First-principles data

With r2SCAN on HSE06 geometries, we obtain for the complex formed by a substitutional Ca impurity at the Al site and a substitutional Li impurity at the Al site (CaAl–LiAl) in AlN (charge 0, spin 1/2, about C1 symmetry, nucleus: N with 1 N at 1.39 Å, 2 Al at 1.95 to 1.96 Å and 1 Li at 1.96 Å, 1.39 Å from the atom with the most spin) (remark: in a test radical the isotropic part was over 25% off the all-electron value) a ¹⁴N Fermi contact hyperfine constant of 24.3 MHz and a ¹⁴N anisotropic hyperfine constant b (A∥ = a + 2b) of 20.9 MHz. Calculations on a substitutional Mg impurity at the B site (MgB) in c-BN (charge 0, spin 1/2, about C3v symmetry, nucleus: N with 4 B at 1.56 Å, 4.85 Å from the atom with the most spin, mean of 3 alike) with HSE06 yield a ¹⁴N Fermi contact hyperfine constant of 0.88 MHz, a ¹⁴N anisotropic hyperfine constant b (A∥ = a + 2b) of 0.78 MHz, a ¹⁴N nuclear quadrupole coupling constant of 0.07 MHz, a local spin population from Voronoi analysis of 0.011 electrons and a p-orbital spin population in the atom's PAW sphere of 0.009 electrons. Calculations on N on O's site next to S on O's site in monoclinic HfO2 (P21/c) (charge 0, spin 1/2, on the O site with 4 Hf at a mean 2.20 Å and the O site with 3 Hf at a mean 2.08 Å, about C1 symmetry, nucleus: N with 4 Hf at 2.14 to 2.33 Å, part of the defect and with the most spin) with DD-PBE0 on HSE06 geometries (remark: this charge is never the stable one) yield a ¹⁴N Fermi contact hyperfine constant of 32.1 MHz, a ¹⁴N anisotropic hyperfine constant b (A∥ = a + 2b) of 21.7 MHz, a ¹⁴N nuclear quadrupole coupling constant of 3.68 MHz and a local spin population from Voronoi analysis of 0.444 electrons. Calculations on a substitutional Re impurity at the Ga site (ReGa) in GaN (charge +2, spin 1, about C3v symmetry, nucleus: N with 4 Ga at 1.93 to 1.96 Å, 4.95 Å from the atom with the most spin, mean of 3 alike) with PBEsol on HSE06 geometries yield a ¹⁴N Fermi contact hyperfine constant of 0.91 MHz, a ¹⁴N anisotropic hyperfine constant b (A∥ = a + 2b) of 0.18 MHz, a ¹⁴N nuclear quadrupole coupling constant of 0.33 MHz and a local spin population from Voronoi analysis of 0.006 electrons. Calculations on the complex formed by a substitutional N impurity at the O site and a substitutional Sr impurity at the Zr site (NO–SrZr) in monoclinic ZrO$_2$ (charge +2, spin 1/2, on the O site with 3 Zr at a mean 2.09 Å, about C1 symmetry, nucleus: N with 2 O at 1.34 to 1.36 Å and 2 Zr at 2.41 to 2.63 Å, part of the defect and with the most spin) with PBEsol on HSE06 geometries yield a ¹⁴N Fermi contact hyperfine constant of 23.1 MHz, a ¹⁴N anisotropic hyperfine constant b (A∥ = a + 2b) of 34.8 MHz, a ¹⁴N nuclear quadrupole coupling constant of 4.84 MHz and a local spin population from Voronoi analysis of 0.573 electrons. Calculations on Pd on Si's site in beta-Si3N4 (P63/m) (charge -2, spin 1, about Cs symmetry, nucleus: N with 3 Si at 1.73 to 1.77 Å, 3.11 Å from the atom with the most spin) with HSE06 yield a ¹⁴N Fermi contact hyperfine constant of 3.37 MHz, a ¹⁴N anisotropic hyperfine constant b (A∥ = a + 2b) of 0.59 MHz, a ¹⁴N nuclear quadrupole coupling constant of -2.32 MHz, a η$_Q$ of 0.24, a local spin population from Voronoi analysis of 0.023 electrons and a net s-electron spin within the atom's projector augmented-wave sphere of 0.002 electrons. With r2SCAN on HSE06 geometries, we obtain for the complex formed by a substitutional Mg impurity at the Hf site and a substitutional N impurity at the O site (MgHf–NO) in HfZrO$_4$ (Pc) (polar orthorhombic phase, Hf and Zr in alternate (001) planes, charge +2, spin 1/2, on the O site with 2 Hf and 1 Zr at a mean 2.11 Å, about C1 symmetry, nucleus: N with 2 O at 1.34 to 1.36 Å, 1 Mg at 2.30 Å and 1 Hf at 2.31 Å, part of the defect and with the most spin) (remark: in a test radical the isotropic part was over 25% off the all-electron value) a ¹⁴N Fermi contact hyperfine constant of 49.2 MHz and a ¹⁴N anisotropic hyperfine constant b (A∥ = a + 2b) of 36.5 MHz. With HSE06, we obtain for F on O's site next to F on O's site in Si2N2O (Cmc21) (charge -1, spin 1/2, about Cs symmetry, nucleus: N with 3 Si at 1.71 to 1.80 Å, 1.8 Å from the atom with the most spin, mean of 2 alike) (remark: this charge is never the stable one) a ¹⁴N Fermi contact hyperfine constant of 19.6 MHz, a ¹⁴N anisotropic hyperfine constant b (A∥ = a + 2b) of 2.14 MHz, a ¹⁴N nuclear quadrupole coupling constant of -2.25 MHz, a η$_Q$ of 0.13, a local spin population from Voronoi analysis of 0.052 electrons and a net s-electron spin within the atom's projector augmented-wave sphere of 0.006 electrons.